Calculated properties

We ran HSE06 hybrid DFT on Na2CdPd2O6 [C2/m] and found that its calculated minimum vertical gap between the valence and conduction bands is 2.74 eV and its calculated electronic band gap Eg with SOC included is 2.64 eV.

When cubic tripotassium bismuthide is calculated with r²SCAN+rVV10, the pressure coefficient of the band gap dE_g/dP is 244 meV/GPa, the calculated band gap volume deformation potential is -3.48 eV, the calculated V(∂Eg^dir/∂V) is -3.48 eV and the bulk modulus B is 14.3 GPa.